First-principles data

At the r2SCAN level, the (10-11) surface plane of CaNi2F6 (P-31m, No. 162) shows a surface energy of 0.65 J/m2.

According to r2SCAN, the (111) surface of Ta2WOs (Fm-3m) has a surface energy of 3.72 J/m2.

According to r2SCAN, the (111) surface plane of La2Zn3Ga5 (P-4m2, No. 115) has a surface energy of 1.09 J/m2.

According to r2SCAN, the (001) surface of CoAu2O5 (P-1) has a surface energy of 0.57 J/m2.

At the r2SCAN+rVV10 level, the (40-1) surface plane of Ba8Bi4O17 (Cm, No. 8) (remark: may be polar) shows a surface energy of 0.78 J/m2.

According to r2SCAN, the (10-10) surface plane of YPt2In (P63/mmc, No. 194) has a surface energy of 1.38 J/m2.

According to r2SCAN, the (10-12) surface plane of BaAg2 (P6/mmm, No. 191) has a surface energy of 0.63 J/m2.

At the r2SCAN+rVV10 level, the (010) surface plane of Bi24NbSb7S48 (P1, No. 1) (remark: may be polar) shows a surface energy of 0.33 J/m2.